r²SCAN-L gives the neutral S self-interstitial in trigonal ZrHf3S5Te3 in P3m1 (supercell of 48 atoms) a density of states within about 0.4 eV of the Fermi energy of 0.196 states/eV per atom.
PBEsol+D3(BJ) predicts that BaAg2O2 in I41/amd has a formation energy from the elements of -1.25 eV/atom.
vdW-DF-cx predicts that Si substituting for In in InGaSb2 in C222 (1 in 8) has a density of states within about 0.4 eV of the Fermi energy of 0.418 states/eV per atom.
PET-MAD-S 1.6 (machine-learned potential) predicts that the tetragonal Ag2Ta3 (110) surface in I4/mmm (7.1 Å thick) has a γ_surf of 2.08 J/m^2.